Al$_4$InGaP$_4$As$_2$ (space group Cm)
functional: HSE06
calculated minimum direct band gap: 2.386 eV